According to PBEsol, Ta$_2$NbRu$_6$Pt$_3$ (space group C2/m, No. 12) (at 4 GPa) has an electronic density of states near the Fermi level (within about 0.4 eV) of 0.715 states/eV per atom.

At the r2SCAN+SOC level, TiNbVBi (space group I4/mmm, No. 139) shows an electronic density of states near the Fermi level (within about 0.4 eV) of 0.760 states/eV per atom and a ΔE$_{mix}$ vs. P4/mmm Ti$_2$VBi and P4/mmm Nb$_2$VBi of -4.156 meV/atom.

According to vdW-DF-cx, MoTe$_3$S$_8$ (space group R$\bar{3}$m, No. 166) has an electronic density of states near the Fermi level (within about 0.4 eV) of 0.394 states/eV per atom and a maximum spin magnetic moment on a single atom of 0.000 Bohr magnetons.

At the HSE06 level, LuSnO$_2$ (space group C2/m, No. 12) shows an electronic density of states near the Fermi level (within about 0.4 eV) of 0.115 states/eV per atom.

At the LDA level, HfZrTiTe$_5$S (space group P1, No. 1) shows an electronic density of states near the Fermi level (within about 0.4 eV) of 0.432 states/eV per atom.

At the HSE03 level, BaAuO$_2$ (space group C2/m, No. 12) (remark: doubtful: this method may have relaxed the cell to another structure than the given one) shows an electronic density of states near the Fermi level (within about 0.4 eV) of 0.863 states/eV per atom.

At the WC level, NbW$_3$ (space group P4/mmm, No. 123) shows an electronic density of states near the Fermi level (within about 0.4 eV) of 0.408 states/eV per atom.

According to HSE06, AlInSe$_2$ (space group P4/mmm, No. 123) has an electronic density of states near the Fermi level (within about 0.4 eV) of 0.363 states/eV per atom, a maximum zone-centre vibrational frequency of the computational cell of 172.7 cm^-1 and a ΔE$_{mix}$ vs. Fm$\bar{3}$m InSe and Fm$\bar{3}$m AlSe of 52.25 meV/atom.

According to PBEsol, TiMo$_3$Si$_2$C$_6$ (space group P3m1, No. 156) (+1.5% uniaxial strain along [0001]) has an electronic density of states near the Fermi level (within about 0.4 eV) of 0.425 states/eV per atom, an E$_{strain}$ of 2.695 meV/atom and a σ (uniaxial, tension positive) of 4.631 GPa.

According to vdW-DF2, half-Heusler ZrRuSb has an electronic density of states near the Fermi level (within about 0.4 eV) of 1.175 states/eV per atom and a maximum zone-centre vibrational frequency of the computational cell of 181.8 cm^-1.

According to LDA, La$_6$As$_2$SbBi$_3$ (space group C2/m, No. 12) has an electronic density of states near the Fermi level (within about 0.4 eV) of 0.231 states/eV per atom.

According to PBEsol, La$_4$Se$_3$O (space group Pm$\bar{3}$m, No. 221) has an electronic density of states near the Fermi level (within about 0.4 eV) of 0.545 states/eV per atom, a shear modulus (VRH average) of 42.50 GPa, a Hill Young's modulus E$_H$ of 109.1 GPa, a maximum zone-centre vibrational frequency of the computational cell of 217.6 cm^-1, a Poisson's ratio (Voigt–Reuss–Hill average) of 0.284 and a longitudinal sound speed in the polycrystalline material of 4.594 km/s.